compound, space group, system, method, remark, substitution energy [eV]
cesium zinc tin sulfide Cs6ZnSnS6, Cm, "P-for-S substitution (PS) (site 2 of 4), 1 out of 12", GGA-PBEsol, -, 2.48
rock-salt ZnO, Fm-3m, "Cr substituting for Zn, 1 in 16", GGA-PBE, -, -0.13
Ga3NPAs, P3m1, "S-for-P substitution (SP), 1 out of 4", PET-MAD-S 1.6 (machine-learned potential), -, -0.43
silicon(IV) oxide, P1, "P-for-O substitution (PO) (site 6 of 8), 1 out of 16", SevenNet-l3i5 (machine-learned potential), -, 5.52
In2GaAsSb2, P3m1, "Se-for-Sb substitution (SeSb) (next to 1 Ga and 3 In), 1 out of 12", GGA-PBEsol, doubtful, -0.57
molybdenum tungsten selenide MoWSe4, P-3m1, "As-for-Se substitution (AsSe) (site 2 of 4), 1 out of 24", MACE-MPA-0+D3(BJ) (machine-learned potential), -, 1.25
yttrium scandium gallium nitride Y2ScGaN4, R3m, "Sn-for-Ga substitution (SnGa), 1 out of 4", r2SCAN+rVV10+SOC, doubtful: it includes the strain energy of another functional's geometry, 0.70
titanium molybdenum nitride TiMo3N4, P-6m2, "Bi-for-Mo substitution (BiMo) (site 2 of 2), 1 out of 12", MACE-MPA-0 (machine-learned potential), -, 5.09